DFT results

We ran DFT (PBE) on neutral V_Al (site 3 of 3) in triclinic ordered In0.4Al0.6Sb (#1) (30-atom simulation cell) and found that its net spin moment of the cell is 1.005 μB and its largest spin moment on one atom is 0.077 μB.